Simulation summary

Crystal & Symmetry & Case & Functional & Theoretical energy gap [eV] \\
\hline
HfTi2ZrN4 & P3m1 & on the lattice of HfTi2MoN4 & HSE06 & 0.00 \\
Ba$_2$SSe & No. 123 & constrained to the Sr$_2$SSe lattice & SCAN0 & 3.45 \\